Simulation summary

m-hafnium dioxide, H–Sr defect pair (Hᵢ–Sr(Hf)), spin state with total moment 0 μB for defect charge +1 and 1 μB for defect charge 0; HISS (remark: one charge is never the lowest (negative U); from an extrapolated curve; such barriers missed their lab check, and real ones can be far lower); classical electron capture barrier at charge +1 from the configuration coordinate diagram: 0.01 eV; non-radiative electron-capture barrier by Marcus theory, starting from charge state +1: 0.08 eV
β-trisilicon tetranitride, H–C defect pair (Hᵢ–C(Si)), spin state with total moment 0 μB for defect charge -1 and 1 μB for defect charge -2; r2SCAN (remark: it has rearranged away from the named sites; one charge is never the lowest (negative U); one vibration describes it poorly; from an extrapolated curve; such barriers missed their lab check, and real ones can be far lower); classical electron capture barrier at charge -1 from the configuration coordinate diagram: 0.37 eV; non-radiative electron-capture barrier by Marcus theory, starting from charge state -1: 0.16 eV; Marcus hole-capture barrier, q = -2: 0.54 eV
wurtzite gallium(III) nitride in P6₃mc, Ge on the N site (Ge(N)), spin state with total moment 2 μB for defect charge +3 and 3 μB for defect charge +2; r2SCAN (remark: one charge is never the lowest (negative U); the same atoms are lower as another defect; the spin is unsure; a lower electronic state was found; one vibration describes it poorly; one charge would lose its carrier to a band; such barriers missed their lab check, and real ones can be far lower); hole capture barrier Eb (classical, CCD, initial charge state q = +2): 0.72 eV
diamond cubic elemental silicon in Fd3̄m, Mo interstitial (Moᵢ), spin state with total moment 1 μB for defect charge +1 and 0 μB for defect charge 0; r2SCAN (remark: the carrier changes its orbital on the way; from an extrapolated curve; such barriers missed their lab check, and real ones can be far lower); hole capture barrier Eb (classical, CCD, initial charge state q = 0): 0.00 eV
quartz (silicon dioxide) in P3₂21, Pd on the Si site (Pd(Si)), overall spin moment 1 μB when the defect charge is -1, 0 μB when it is -2, metastable arrangement when it is -1; HISS (remark: a lower state was found; such barriers missed their lab check, and real ones can be far lower); classical electron capture barrier at charge -1 from the configuration coordinate diagram: 1.57 eV; non-radiative electron-capture barrier by Marcus theory, starting from charge state -1: 0.95 eV
beta-Ga2O3 in C2/m, Ni on Ga's site, on the Ga site with 6 O neighbours at a mean 2.00 Å, net spin 1 μB at charge 0 and 2 μB at charge -1; r2SCAN (remark: such barriers missed their lab check, and real ones can be far lower); classical electron capture barrier at charge 0 from the configuration coordinate diagram: 0.09 eV; non-radiative electron-capture barrier by Marcus theory, starting from charge state 0: 0.11 eV
monoclinic zirconium oxide, Zr vacancy defect (Vac(Zr)), spin state with total moment 0 μB for defect charge 0 and 1 μB for defect charge -1; HISS (remark: a lower electronic state was found; one vibration describes it poorly; the host also self-traps holes; such barriers missed their lab check, and real ones can be far lower); hole capture barrier Eb (classical, CCD, initial charge state q = -1): 0.05 eV
monoclinic ordered Hf₀.₅Zr₀.₅O₂ in Pc, Pt on the Hf site (Pt(Hf)), overall spin moment 1 μB when the defect charge is -1, 0 μB when it is -2, metastable arrangement when it is -2; DD-r2SCAN (remark: one vibration describes it poorly; the host also self-traps holes; such barriers missed their lab check, and real ones can be far lower); hole capture barrier Eb (classical, CCD, initial charge state q = -2): 1.83 eV; Marcus hole-capture barrier, q = -2: 0.68 eV
α-Al2O3 in R-3c, interstitial Co, net spin 3 μB at charge +2 and 2 μB at charge +1; DD-r2SCAN (remark: such barriers missed their lab check, and real ones can be far lower); hole capture barrier Eb (classical, CCD, initial charge state q = +1): 2.43 eV; Marcus hole-capture barrier, q = +1: 2.40 eV
4H-carborundum, Ir interstitial (Irᵢ), spin state with total moment 1 μB for defect charge 0 and 0 μB for defect charge -1; HISS (remark: such barriers missed their lab check, and real ones can be far lower); classical electron capture barrier at charge 0 from the configuration coordinate diagram: 0.36 eV; non-radiative electron-capture barrier by Marcus theory, starting from charge state 0: 0.17 eV; Marcus hole-capture barrier, q = -1: 1.03 eV